Ru₂NbY (Fm3̄m) was studied in r2SCAN, where its bulk modulus B0 equals 180 GPa.
Within PBEsol, beta-HfB₂O₅ is found to have a net magnetization of 0.00 Bohr magnetons per atom.
Within r2SCAN, the (120) surface plane of orthorhombic calcium metagermanate perovskite is found to have a specific surface energy of 1.15 J m⁻².
Within r²SCAN+rVV10, CrNaP (P4/nmm) is found to have a cell volume per atom of 17.6 Å³/atom.
The (102) surface plane of BiSn₂In (Pmmn) was studied in r²SCAN+rVV10, where its E_vac − EF equals 4.12 eV.
MgZn2In3Al4SnSbN12 (P1) was studied in r2SCAN, where its formation energy per atom equals -0.62 eV per atom.
Within an optimally tuned hybrid with spin-orbit coupling, CsAgZrS3 (P21/m) is found to have a theoretical bandgap of 1.98 eV.
Within r²SCAN+U, α-mercury(II) chromate is found to have a formation energy per atom of -1.25 eV per atom.